{"formula": "TiFe2CdAg4O8", "sg": "C2/m", "xc": "HSE06", "theoretical energy band gap [eV]": 2.43}
{"formula": "MoCrBaTe4", "sg": "P-1", "xc": "r²SCAN", "theoretical energy band gap [eV]": 0.00}